compound & symmetry & functional & remark & result \\
\hline
AcSr$_{2}$NaTe$_{2}$Se$_{2}$ & P2/m & MACE-MPA-0 (machine-learned potential) & - & Voigt–Reuss–Hill shear modulus 21.34 GPa; modulus of elasticity (Hill average) 52.92 GPa; largest normal-mode wavenumber at the simulation cell's Brillouin-zone center 177.3 cm^-1; ΔH$_{mix}$ relative to NaSr$_{2}$AcTe$_{4}$ (P2/m) and NaSr$_{2}$AcSe$_{4}$ (P2/m) 8.691 meV atom⁻¹; Hill-averaged Poisson ratio 0.240; polycrystalline longitudinal sound velocity 3.494 km/s \\
Ni$_{5}$TiP & P4/mmm & DFT (LDA) & doubtful: it includes the strain energy of another functional's geometry & ΔH$_{f}$ -0.5 eV atom⁻¹ \\